Simulation summary

| crystal | case | theory | remark | formation energy (q = 0) [eV] |
|---|---|---|---|---|
| hydrogen interstitial close to the amorphous HfO₂/amorphous SiO₂ interface | depth of 0.4 Å in amorphous SiO₂ from interface 2, 1 O neighbor(s) in charge state +1, 1 Si neighbor(s) in charge state -1, E_F = E_VBM of a-HfO₂, referenced to molecular H₂ | HSE | one site in one model; the H stays a proton, with its electrons on the stack's own atoms; not checked against measurements | 1.76 |